1. K2Li2HfS4 [C2/m]: r2SCAN+SOC valence spin splitting 0.00 meV, valence spin splitting coefficient α 0.00 eV Å, conduction spin splitting 0.00 meV, conduction spin splitting coefficient α 0.00 eV Å
2. Cs3Li2GaMo4O16 [I-42d]: r2SCAN+SOC valence spin splitting 0.00 meV, conduction spin splitting 0.00 meV
3. RbNa2TlI4 [P2/m]: r2SCAN+SOC valence spin splitting 0.00 meV, valence spin splitting coefficient α 0.00 eV Å, conduction spin splitting 0.00 meV, conduction spin splitting coefficient α 0.00 eV Å
4. C4H8AgNO2S [P2_12_12_1]: r2SCAN+SOC valence spin splitting 0.00 meV, conduction spin splitting 8 meV
5. NaPtPS4 [I4/mcm]: r2SCAN+SOC valence spin splitting 0.00 meV, valence spin splitting coefficient α 0.00 eV Å, conduction spin splitting 0.00 meV, conduction spin splitting coefficient α 0.00 eV Å
6. CsTlOsO4 [I-4]: r2SCAN+SOC valence spin splitting 12 meV, conduction spin splitting 59 meV, conduction spin splitting coefficient α 0.23 eV Å
7. Mg6SnO8 [Fm-3m]: r2SCAN+SOC valence spin splitting 0.00 meV, valence spin splitting coefficient α 0.00 eV Å, conduction spin splitting 0.00 meV, conduction spin splitting coefficient α 0.00 eV Å
8. AgBS2 [P21]: r2SCAN+SOC valence spin splitting 20 meV, conduction spin splitting 14 meV